First-principles data

Task: estimate the transition-state theory on optB88-vdW//r2SCAN+rVV10 result for isopropoxodimethylaluminium adsorbed on a full inhibitor layer of acetylacetone (enol) (bound by Hacac → C5H7O2* + ½ H2; 2.7 per nm²), less one molecule per cell, on clean (110) surface of tungsten (1.48 nm² cell) (remark: not checked against measurements; with estimated vibrations).
Answer: activation energy of non-dissociative desorption at 250 °C (Arrhenius) 2.20 eV, lg(k_des/s⁻¹), molecular desorption, T = 150 °C -6.4, lg(k_des/s⁻¹), molecular desorption, T = 250 °C -1.3 and lg(k_des/s⁻¹), molecular desorption, T = 350 °C 2.1

Q: What does PBE0-D3(BJ)//ωB97X-D3(BJ) give for the gas-phase dissociative ionization e⁻ + SnH2(vinyl) → SnH2 + C2H3⁺ + 2 e⁻ (remark: not checked against measurements)?
A: The 0 K thermochemical limit for the reaction is 10.79 eV.

Task: estimate the RPBE//rev-vdW-DF2 result for SiH3SiH adsorbed on Ni-terminated δ-Ni2Si(100) (axes b < a < c) (remark: the same calculation in rev-vdW-DF2 missed its lab check).
Answer: formation energy (reference species: SiH₄(g), H₂(g)) -1.49 eV

Q: What does scalar-relativistic MP2 give for an isolated pair of neutral Mo and La atoms (lowest electronic state found, head-on collision, by centre-of-mass energy) (remark: not checked against measurements; far from CCSD(T), as second order isn't enough)?
A: The minimum internuclear distance at a collision energy of 1 eV is 1.782 Å, the minimum internuclear distance at a collision energy of 3 eV is 1.731 Å and the minimum internuclear distance at a collision energy of 10 eV is 1.619 Å.

Task: estimate the ωB97M-V//ωB97X-D3(BJ) result for the gas-phase dissociative ionization e⁻ + ZnMe(SiMe3) → ZnMe + SiMe3⁺ + 2 e⁻ (remark: not checked against measurements).
Answer: 0 K thermochemical limit for the reaction 9.01 eV

Task: estimate the transition-state theory on rev-vdW-DF2//r2SCAN+rVV10 result for tetrakis(tert-butoxo)hafnium adsorbed on a full inhibitor layer of acetylacetone (enol) (bound by Hacac + OH* → C5H7O2* + H2O; 3.3 per nm²) on a-HfO₂ (6.7 OH/nm²) (1.19 nm² cell) (remark: not checked against measurements; crowded by its periodic images; one patch of a glass that a learned potential made; with estimated vibrations).
Answer: lg(k_des/s⁻¹), molecular desorption, T = 150 °C 11.5

Task: estimate the r2SCAN+rVV10 result for a cluster of 6 Ni atoms on a 1L h-BN sheet (lowest flat-lying form) (remark: the flat form isn't level).
Answer: shortest Ni-Ni distance in the cluster 2.20 Å, d_min(N_surf) 2.07 Å, cluster charge by Bader (QTAIM) partitioning 0.17 e, total Hirshfeld spin moment of the cluster 6.1 Bohr magnetons and adhesion energy relative to the free cluster frozen in its supported geometry (positive = bound) 2.13 eV

Q: What does HSE06 give for a vacancy on the Si sublattice next to a vacancy on the O sublattice (V_{Si}–V_{O}) in alpha-quartz silica (charge +1, spin 1/2, about C1 symmetry, nucleus: O with 1 O at 1.32 Å and 1 Si at 1.90 Å, part of the defect and with the most spin) (remark: this charge is never the stable one)?
A: The integrated p spin density inside the atomic PAW sphere is 0.421 electrons.

Q: What does HSE06 on r2SCAN geometries give for a Ga atom (bonded to 5 O; 3.78 Å from the defect) at interstitial H (charge +1; as a hydroxyl; nearest metals In at 2.5 Å, In at 2.7 Å, In at 2.7 Å, In at 2.9 Å and In at 3.0 Å) in amorphous In-Ga-O with In:Ga = 3:1 (remark: such values missed their lab check; a learned potential made the glass; includes a lasting rearrangement of the glass)?
A: The nuclear quadrupole coupling constant C_Q of ⁷¹Ga is 8.9 MHz.

Q: What does rev-vdW-DF2 give for CH/IrAl(110), Al/Ir-terminated surface (1.02 nm² cell)?
A: The work function at an adsorbate density of 1.0 nm⁻² is 4.95 eV, the mean Bader charge per adsorbate at 1.0 per nm² is -0.46 e, the work function at an adsorbate density of 3.9 nm⁻² is 4.68 eV, the mean Bader charge per adsorbate at 3.9 per nm² is -0.99 e, the work function at an adsorbate density of 5.9 nm⁻² is 4.49 eV and the mean Bader charge per adsorbate at 5.9 per nm² is -0.92 e.

Task: estimate the r2SCAN on r2SCAN+rVV10 geometries result for a surface Si atom (bonded to 3 N, and to N of the adsorbate; 0.2 Å below the adsorbate-free surface's top heavy atom) beside intact adsorbed HNMe2 on β-Si₃N₄ (0001) surface without adsorbates (coverage 0.67 per nm²) (remark: the surface is metastable, as it has a lower form).
Answer: ground-state q_Bader(Si) 3.03 e and Bader charge of Si with the core hole (hole charge included) 2.92 e

Q: What does r2SCAN-D4//ωB97X-D3(BJ) give for the gas-phase ion-pair formation e⁻ + HfCpMe3 → HfMe3⁺ + Cp⁻ + e⁻ (remark: not checked against measurements)?
A: The 0 K thermochemical limit for the reaction is 8.98 eV.

Q: What does r2SCAN-D4//ωB97X-D3(BJ) give for the gas-phase dissociative ionization e⁻ + BMe(NMe2)2 → B(NMe2)2 + CH3⁺ + 2 e⁻ (remark: not checked against measurements)?
A: The 0 K thermochemical limit for the reaction is 14.06 eV.

Task: estimate the HSE06 on r2SCAN geometries result for a Ga atom (bonded to 5 O; 3.37 Å from the defect) at interstitial H (charge -1; as a hydroxyl; nearest metals Zn at 2.4 Å, Ga at 2.7 Å, In at 2.8 Å, In at 2.9 Å and Zn at 3.3 Å) in InGaZnO₄ with an amorphous structure (remark: such values missed their lab check; a learned potential made the glass; metals trap two of the electrons, and in HSE06 such forms are almost never as stable as charge +1; includes a lasting rearrangement of the glass).
Answer: nuclear quadrupole coupling constant C_Q of ⁷¹Ga 14.3 MHz

Task: estimate the r2SCAN+rVV10 result for monoclinic (P21/c) Hf₀.₅Zr₀.₅O₂ with Al on 12.5% and Ge on 6.25% of cation sites and compensating vacancies on 3.12% of O sites (stress-free, one quasi-random Hf13Zr13Al4Ge2O62 cell) (remark: not checked against measurements).
Answer: mean high-frequency relative permittivity 4.46

Task: estimate the ωB97M-V//PBE0-D3(BJ) result for the gas-phase reaction WCl6 + H2 → WHCl5 + HCl (remark: not checked against measurements).
Answer: enthalpy of activation at 298 K (one step, relative to separated reactants) 122.7 kJ mol⁻¹, Gibbs free energy of activation at 298 K and 1 bar (one step, relative to separated reactants) 154 kJ mol⁻¹, Gibbs free energy of activation at 500 K and 1 bar (one step, relative to separated reactants) 176 kJ mol⁻¹ and Gibbs free energy of activation at 700 K and 1 bar (one step, relative to separated reactants) 199 kJ mol⁻¹

Q: What does binary-encounter-Bethe (BEB) theory on Hartree-Fock orbitals with an ωB97M-V threshold give for gaseous Cr(OH)2 (name: dihydroxochromium) (remark: not checked against measurements; Hartree-Fock's electronic state may differ from DFT's)?
A: The total electron ionization cross section at 10 eV is 0.0665 Å², the total electron ionization cross section at 12 eV is 0.161 Å², the total electron ionization cross section at 15 eV is 0.759 Å², the total electron ionization cross section at 20 eV is 2.12 Å², the total electron ionization cross section at 30 eV is 4.19 Å² and the total electron ionization cross section at 50 eV is 6.14 Å².

Q: What does r2SCAN+rVV10//rev-vdW-DF2 give for atomic Ti adsorbed on Al-terminated Al3Ti(110) (remark: the same calculation in rev-vdW-DF2 missed its lab check)?
A: The ΔEf (reference: Ti(s)) is 0.58 eV.

Q: What does r2SCAN+rVV10 give for Cu_3 on clean Si(100)-p(2×2) with buckled dimers (lowest flat-lying form)?
A: The shortest Cu-Cu distance in the cluster is 2.40 Å, the d_min(Si_surf) is 2.28 Å, the cluster charge by Bader (QTAIM) partitioning is 0.05 e, the total Hirshfeld spin moment of the cluster is 0.0 Bohr magnetons and the adhesion energy relative to the free cluster frozen in its supported geometry (positive = bound) is 7.18 eV.

Q: What does HSE06 give for interstitial H near the interfaces of Hf₀.₅Zr₀.₅O₂ on an interfacial SiO₂ layer on Si(001) (4.8 Å into the amorphous Hf0.5Zr0.5O2 from interface 2, the first interface of SiO2 with Hf0.5Zr0.5O2, bonded to 1 O at charge +1, bonded to 1 Hf + 2 Zr at charge -1) (remark: one site in one model; one charge is only metastable; the H stays a proton, with its electrons on the stack's own atoms; this method missed its lab check; includes rebonding)?
A: The ΔQ = (Σ mi ΔR_i²)^½ between charge states 0 and -1 is 7.3 amu^½ Å.

Task: estimate the PBEsol result for a vacancy on the Sn sublattice next to a Ti-for-Sn substitution (V_{Sn}–Ti_{Sn}) in cassiterite (tin dioxide) (in the lowest form on its migration path) (remark: not checked against measurements).
Answer: lowest of the three principal elastic dipole components, charge -4, Fermi level pinned to the VBM (positive = lattice dilation) 5.1 eV, P2 (principal elastic dipole components ordered P1 ≤ P2 ≤ P3, positive = expansive), q = -4, EF = E_VBM 7.3 eV and maximum eigenvalue of the elastic dipole tensor Pij for q = -4 and EF = E_VBM (positive = expansive) 8.9 eV

Q: What does LAK on r2SCAN geometries give for a Zn atom (bonded to 4 O and 1 H; to 4 O without the defect; 1.88 Å from the defect) at an O vacancy holding one H (charge -1; as H on metal; the missing O was bonded to 1 In and 3 Zn; nearest metals Zn at 1.5 Å, Zn at 1.7 Å, Zn at 1.8 Å, Zn at 2.6 Å and Zn at 2.9 Å) in amorphous In-Zn-O with In:Zn = 1:3 (remark: such values missed their lab check; a learned potential made the glass; metals trap two of the electrons, and in HSE06 such forms are almost never as stable as charge +1)?
A: The ⁶⁷Zn quadrupolar coupling constant C_Q is -18.0 MHz.

Task: estimate the transition-state theory on rev-vdW-DF2//r2SCAN+rVV10 result for the reaction HfCp(NMe2)3 → Hf(C5H5)(NMe2)2* + NMe2* (HfCp(NMe2)3 = (cyclopentadienyl)tris(dimethylamido)hafnium) on bare Mo(110) (1.12 nm² cell, gas at 10 Pa) (remark: this method missed its lab check on sticking probabilities; crowded by its periodic images; with estimated vibrations).
Answer: lg(k/s⁻¹) for the reaction starting from the adsorbed state, 250 °C 7.9

Q: What does ωB97M-V//r2SCAN+rVV10 give for the reaction NiI* + Cl* + HI(g) → NiI2* + HCl(g) at a top Ni atom (originally bonded to 5 Cl) on NiCl2(10-14) (1.44 nm² cell) (remark: not checked against measurements)?
A: The reaction energy of the ligand's uptake is -0.07 eV.

Task: estimate the B3LYP-D4/C-PCM result for the third transition state in the aqueous cleavage of the Al-O bond of Al(OH)2(H2O)-OSi(OH)3 (a cluster model of a silicate of Al) by NH2OH (by its O) (3 further explicit waters, etchant at 1 mol/L, a path on which the metal first binds the new group; at this point: Al-O breaks).
Answer: aluminum–oxygen separation along the bond to the leaving group 2.547 Å and imaginary frequency magnitude 70 cm⁻¹

Task: estimate the PBE0-D3(BJ) on r2SCAN+rVV10 geometries result for one Kr atom in SiBCN glass (H atomic fraction 8%, model stoichiometry Si₂₈B₂₄N₅₄C₈H₁₀) (at one cell's lowest site, centred 3.08 Å from the nearest atom of the undisturbed glass, closest contact Kr to H 3.08 Å) (remark: not checked against measurements; the glass is a bond-switching model).
Answer: gas insertion energy E_ins (w.r.t. the free gas, negative for binding) -0.43 eV

Task: estimate the rev-vdW-DF2 result for the reaction SiBr3I* → SiBr3* + I* on Si-terminated ZrSi2(021) (axes c < a < b) (remark: not checked against measurements).
Answer: reaction energy E_rxn, non-interacting separate adsorbates -1.79 eV

Task: estimate the rev-vdW-DF2 with HSE06 band edges result for a Cl-for-O substitution (Cl_{O}) in cubic dysprosia (with the pure elements as reservoirs) (remark: the guest's 4f shell is frozen; not checked against measurements).
Answer: ΔHf (EF = E_VBM + Eg/2) 2.64 eV and q minimizing the formation energy E_f(q) at EF = Eg/2 above the VBM 1 e

Q: What does r2SCAN+rVV10 give for an isolated Mo atom on unsupported graphene with a tetravacancy centred on one C site, its three neighbours also missing (remark: not checked against measurements; the atom falls into the opening, which then holds it; leaving the opening costs more)?
A: The permeation barrier across the sheet, referenced to the landing site is 0.00 eV.

Task: estimate the optB88-vdW//rev-vdW-DF2 result for CH₂NH* → CH₂* + NH* on Al/Rh-terminated RhAl(110) (remark: the same calculation in rev-vdW-DF2 missed its lab check).
Answer: barrier height from the adsorbed reactant to the transition state 0.96 eV and Ea,app (from the gas-phase reactant) -0.37 eV

Task: estimate the HSE06 (partly with r2SCAN force constants) + T-matrix result for an Ag-for-Ga substitution (Ag_{Ga}) in zinc-blende gallium arsenide (space group F4̄3m) (charge -2) (remark: not checked against measurements; the defect's scattering is probably a little low; a weak resonance can come from the cell's size).
Answer: ν_res for phonon scattering 1.6 THz

Q: What does LAK on r2SCAN geometries give for an In atom (neighbours O at 1.99, 2.09, 2.15, 2.17 and 2.23 Å; nearest metal Zn at 2.93 Å; 2.33 Å from the defect) at an O vacancy (charge +2; the missing O was bonded to 3 In and 1 Zn; nearest metals In at 2.3 Å, In at 2.3 Å, Zn at 2.6 Å, In at 2.6 Å and In at 3.7 Å) in amorphous indium gallium zinc oxide with an atomic ratio of In:Ga:Zn = 5:1:3 (remark: such values missed their lab check, which had only other elements; a learned potential made the glass; the sign means little, as η is near 1)?
A: The nuclear quadrupole interaction constant C_Q(¹¹⁵In) is -269 MHz and the asymmetry parameter of the nuclear quadrupole interaction is 0.90.